Computed values

formula; case; method; remark; reaction threshold energy from thermochemistry at 0 K [eV]
gas-phase dissociative ionization e⁻ + BMe → B + CH3⁺ + 2 e⁻; -; CCSD(T)//ωB97X-D3(BJ); not checked against measurements; 13.69
the gas-phase dissociative electron attachment e⁻ + NHiPr → iPr⁻ + NH; parent molecule: isopropylaminyl radical; CCSD(T)//ωB97X-D3(BJ); not checked against measurements; 3.51
the gas-phase dissociative electron attachment e⁻ + MoO2(NMe2)2 → MoO(NMe2)2 + O⁻; -; PBE0-D3(BJ)//ωB97X-D3(BJ); not checked against measurements; 5.30
the gas-phase dissociative electron attachment e⁻ + GeHMe → GeH⁻ + CH3; -; r2SCAN-D4//ωB97X-D3(BJ); not checked against measurements; 1.16